Hf5Al3N (P63/mcm)
functional: r2SCAN
volume: 18 Å³ per atom

Sc5Ge3 (P63/mcm)
functional: r²SCAN, with independent particles
film's extinction coefficient k at 365 nm: 2.01
film's refractive index n at 365 nm: 2.21